Simulation summary

Compound, Space group, Functional, Calculated band gap [eV], experiment
manganous oxide, "R-3m, rhombohedral", PBE, 1.1, MnO (Fm-3m): band gap = 3.6 eV (298 K)
aluminium trichloride, "Pm-3m, cubic", GW (G0W0 from PBE), 2.7, -